Computed values

With r2SCAN, we obtain for SrCa3N6 (C2/m, no. 12) a calculated VBM–CBM gap of 0.00 eV. Calculations on Ba4PbO5 (I4, no. 79) with r2SCANh yield a calculated direct band gap of 3.66 eV, a calculated band gap with SOC of 3.30 eV and a density of 6.77 g cm⁻³. With r2SCAN+U, we obtain for BiNi2BP2O10 (P21/m, no. 11) a magnetization M of 0.00 Bohr magnetons per atom. Calculations on LiMnCrO4 (Imma, no. 74) (element: Mn) with PBEsol+U+V yield a mean linear-response U of 7.28 eV, a metal–ligand Hubbard ⟨V⟩ (LR) of 1.05 eV and a d character of the VBM (PBEsol+U+V) of 18 %. With r2SCAN, we obtain for Nb2SiB2 (P63/mmc, no. 194) (treated as non-magnetic) a density of 6.49 g cm⁻³, a cohesive energy (E_coh) of 6.67 eV per atom and a density of states at the Fermi level of 0.31 per eV per atom. In experiments on Ag2O3 (Fdd2), the density is 7.084 g/cm³. With r2SCAN+rVV10, we obtain for Ag2O3 (disilver trioxide) (Fdd2, no. 43) a density of 7.16 g cm⁻³, a signed distance to the hull of all other phases (positive above) of 76 meV per atom and a cohesive energy (E_coh) of 3.07 eV per atom. With HSE06, we obtain for CuNi3O4 (I4/mmm, no. 139) a bandgap calculated with the HSE06 hybrid functional of 2.24 eV. With DD-r2SCANH with spin-orbit coupling, we obtain for LuOBr (lutetium oxybromide) (P4/nmm, no. 129) a DD-r²SCANH E_g(min. direct) − E_g(fundamental) of 0.00 eV.